NiSi/O-terminated diamond(111) Schottky contact
functional: r2SCAN with HSE06 band edges
remark: this method failed its lab check
Schottky barrier Φ$_n$: 1.89 eV
Schottky barrier Φ$_p$: 3.41 eV

Fm-3m Ag(100) on P21/c Bi2O3(010)
functional: r2SCAN+rVV10 with HSE06 band edges
remark: this method failed a lab check: a barrier's change between two metals on one substrate
Schottky barrier Φ$_n$: 0.74 eV

monolayer BiOCl on Ru(0001)
functional: r2SCAN+rVV10 with HSE06 band edges
remark: this method failed a lab check: a barrier's change between two contacts, against spectra
Schottky barrier Φ$_n$: -0.347 eV

monolayer Bi$_2$Te$_3$ supported on NiAl(110)
functional: r2SCAN+rVV10 with HSE06 band edges
remark: the sheet didn't stay whole; this method failed a lab check: a barrier's change between two contacts, against spectra
Schottky barrier Φ$_n$: -0.813 eV
Schottky barrier Φ$_p$: 1.25 eV

P63/mmc TaS2(0001) on P4/nmm Bi2OS2(001)
functional: r2SCAN+rVV10 with HSE06 band edges
remark: this method failed a lab check: a barrier's change between two metals on one substrate
Schottky barrier Φ$_n$: 0.64 eV
Schottky barrier Φ$_p$: 0.03 eV

monolayer BiOI supported on 1T-TaS$_2$
functional: r2SCAN+rVV10 with HSE06 band edges
remark: this method failed a lab check: a barrier's change between two contacts, against spectra
Schottky barrier Φ$_n$: 0.367 eV

Pd$_2$Si(10$\bar{1}$0)/SrSiO$_3$(10$\bar{1}$) stack
functional: r2SCAN+rVV10 with HSE06 band edges
remark: this method failed a lab check: a barrier's change between two metals on one substrate
Schottky barrier Φ$_n$: 1.84 eV
Schottky barrier Φ$_p$: 4.61 eV

NdGa$_2$(0001)/BP(111)B stack
functional: r2SCAN+rVV10 with HSE06 band edges
remark: this method failed a lab check: a barrier's change between two metals on one substrate; 4f levels left out
Schottky barrier Φ$_n$: 1.18 eV
Schottky barrier Φ$_p$: 0.77 eV

monolayer Bi$_2$Se$_3$ supported on Tl(10$\bar{1}$0)
functional: r2SCAN+rVV10 with HSE06 band edges
remark: this method failed a lab check: a barrier's change between two contacts, against spectra
Schottky barrier Φ$_n$: -0.992 eV

a-Nb$_{0.9}$Hf$_{0.1}$O$_{2.45}$ on top of monolayer MoS$_2$
functional: r2SCAN with hybrid band edges
remark: a learned potential made the glass; this method failed its lab check
ΔE$_c$ (Nb$_{0.9}$Hf$_{0.1}$O$_{2.45}$ minus MoS$_2$): 0.286 eV
ΔE$_v$ (barrier for holes from MoS$_2$ into Nb$_{0.9}$Hf$_{0.1}$O$_{2.45}$): 2.578 eV

In(101) on LiGaO2(100) (β-NaFeO2 structure)
functional: r2SCAN+rVV10 with HSE06 band edges
Schottky barrier Φ$_n$: 1.59 eV

a-TiO$_{1.45}$N$_{0.36}$ on top of monolayer WS$_2$
functional: r2SCAN with hybrid band edges
remark: a learned potential made the glass; this method failed its lab check
ΔE$_c$ (TiO1.45N0.36 minus WS2): 0.018 eV

YRh$_5$/AlGaN$_2$(10$\bar{1}$0) Schottky contact
functional: r2SCAN with HSE06 band edges
remark: this method failed its lab check
Schottky barrier Φ$_n$: 2.21 eV
Schottky barrier Φ$_p$: 1.97 eV

Im-3m Fe(100) on F-43m BP(100)
functional: r2SCAN+rVV10 with HSE06 band edges
remark: this method failed a lab check: a barrier's change between two metals on one substrate
Schottky barrier Φ$_n$: 1.03 eV
Schottky barrier Φ$_p$: 0.91 eV

amorphous Ti0.9Y0.1O1.95 on SiGe3
functional: r2SCAN with hybrid band edges
remark: a learned potential made the glass; this method failed its lab check
ΔE$_c$ (Ti$_{0.9}$Y$_{0.1}$O$_{1.95}$ minus SiGe$_3$): 1.003 eV

PtIn$_2$/AlN(10$\bar{1}$0) Schottky contact
functional: r2SCAN with HSE06 band edges
remark: this method failed its lab check
Schottky barrier Φ$_n$: 2.74 eV
Schottky barrier Φ$_p$: 2.87 eV